An O atom (neighbours In at 2.03 Å (which has 5 O), In at 2.13 Å (5 O), In at 2.20 Å (6 O); 2.76 Å from the defect) at an O vacancy (charge +2; the missing O was bonded to 1 In and 1 Ga; nearest metals In at 2.3 Å, Zn at 2.9 Å, Ga at 3.1 Å, In at 3.2 Å and In at 3.3 Å) in a-InGaZnO₄ obtained at a quenching rate of 3 K ps⁻¹ (1 eV broadening, energy scale calibrated to ZnO's measured peak) was studied in r²SCAN with a full core hole (remark: such values missed their lab check; a learned potential made the glass; includes a lasting rearrangement of the glass), where its energy of the 5th of 5 peaks in the oxygen K-edge X-ray absorption spectrum equals 545.8 eV.